Computed values

At the r²SCAN+U+rVV10 level, RbKFe2Cl6 (C2/c) shows a calculated minimum direct band gap of 3.09 eV.
According to r²SCAN, tetragonal sodium borohydride (P4₂/nmc) has a calculated minimum direct band gap of 6.89 eV.